{"formula": "ScAlO3", "sg": "Pmn21, No. 31", "xc": "HSE06", "computed smallest valence-to-conduction band gap at the same k-point [eV]": 5.080}
{"formula": "La6N4SeS", "sg": "C2/m, No. 12", "xc": "HISS", "volume [Å3/atom]": 21}
{"formula": "Y3Sc2AlN6", "sg": "P3m1", "xc": "LDA", "remark": "doubtful: it includes the strain energy of another functional's geometry", "formation energy from the elements [eV per atom]": -2.0}
{"formula": "Sc2VZnN", "sg": "P4/mmm", "xc": "HSE06", "computed bandgap [eV]": 0.0}
{"formula": "TiMoGe2Si2", "sg": "F222, No. 22", "xc": "r2SCAN", "volume [Å3/atom]": 15}
{"formula": "AlAg2", "sg": "I4/mmm, No. 139", "xc": "HSE06", "lowest zone-centre optic mode frequency (negative when imaginary) [cm⁻¹]": 119.3}
{"formula": "W2NbCN2", "sg": "Imm2", "case": "on the lattice of Ta2NbCN2", "xc": "LDA", "DOS near EF (about ±0.4 eV) [states/eV per atom]": 0.386}
{"formula": "Mg2CdZnTe4", "sg": "Amm2, No. 38", "xc": "PBEsol", "low-frequency dielectric constant": 10}
{"formula": "PbYAgS2Se", "sg": "Cmcm, No. 63", "case": "lattice fixed to that of BaYAgS2Se", "xc": "r²SCAN+rVV10+SOC", "computed smallest valence-to-conduction band gap at the same k-point [eV]": 1.518}
{"formula": "A15 Ta3Pt", "xc": "MACE-MPA-0 (machine-learned potential)", "incompressibility [GPa]": 305}
{"formula": "AuAlS2", "sg": "R-3m", "case": "+1% biaxial strain in the (0001) plane", "xc": "PBEsol", "computed bandgap [eV]": 1.5}
{"formula": "ScNi4Au", "sg": "F-43m", "case": "+3.6% uniaxial strain along [111], other dimensions held", "xc": "r2SCAN", "DOS near EF (about ±0.2 eV) [states/eV per atom]": 0.981, "total energy per atom referenced to zero strain [meV per atom]": 14.42, "uniaxial tensile stress (negative in compression) [GPa]": 9.515}
{"formula": "CaF2", "sg": "Fm-3m, No. 225", "xc": "AM05", "remark": "doubtful: it includes the strain energy of another functional's geometry", "formation energy from the elements [eV per atom]": -3.9, "experimental value": "formation enthalpy = -1228 kJ/mol (298 K)"}
{"formula": "CuAt", "sg": "F-43m", "xc": "SOGGA", "volume [Å3/atom]": 29}
{"formula": "HfZrSi2O8", "sg": "I-4, No. 82", "case": "(001) biaxial strain, ε = -2.4%", "xc": "HSE06+BSE", "binding energy E_bind of the lowest momentum-direct exciton [eV]": 0.903, "optical gap (lowest bright exciton) [eV]": 5.600, "refractive index at 589 nm including excitonic effects": 2.078}
{"formula": "Ag4RhNi", "sg": "I422, No. 97", "xc": "HSE12s", "DOS near EF (about ±0.2 eV) [states/eV per atom]": 0.324, "spin polarisation of the electronic states near the Fermi level [%]": -29.31, "maximum local spin moment [μ_B]": 1.521}